Computed values

ScMg6In3B8 (space group P-6m2, #187) / r²SCAN / V/N: 13.8 Å3/atom
Ba4Nb10O25 (space group I-4) / r²SCAN / plasma energy (minimum over polarisation directions): 1.30 eV / planar-surface α_s: 76 % / visible light transmittance of a film 200 nm thick: 8 % / ratio of the two largest principal plasma energies (smaller/larger): 0.60 / 555 nm reflectivity: 12 % / plasmonic quality factor −ε_1/ε_2 at 555 nm: 0.00
SnIrSe (space group P21/c) / r²SCAN / magnetic moment: 0.00 μB/atom
Zr3I4Br2 (space group Cm, #8) / vdW-DF-cx / formation enthalpy: -1.07 eV per atom
LuMgCd2 (space group Fm-3m, #225) / phonons alone in r²SCAN, at 300 K / electron MFP at 300 K from r²SCAN: 17.0 nm
LiMn2P2 (space group P-4m2, #115) / r²SCAN / ρ: 3.31 g/cc / cohesive energy E_c: 3.44 eV per atom / D(E_F): 0.213 per eV per atom
HgAlCl4 (space group P-1, #2) / r²SCAN+rVV10 / calculated E_g: 2.98 eV
NaSi2N3 (space group Cmc2_1, #36) / a calculation of effective masses (r²SCAN on HSE06's structure, without spin-orbit coupling) / smallest principal effective mass of holes: 0.90 m_e / hole effective mass in the heaviest direction: 4.03 m_e / separation ΔE between the top valence band and the next lower band at the hole band edge: 0.61 eV / smallest r2SCAN-calculated vertical energy difference between the electron band and the next band near the CB edge: 0.57 eV / minimum VB1–VB2 splitting over states near the VBM: 0.21 eV